DFT-PBEsol predicts that Sn<sub>2</sub>GeSi<sub>3</sub>N<sub>8</sub> (space group Pm, no. 6) (biaxial ε<sub>∥</sub> = -3%, (001) plane) (remark: doubtful) has a directional harmonic mean hole mass ⟨1/m<sub>h</sub>*⟩⁻¹ of 3.219 m0.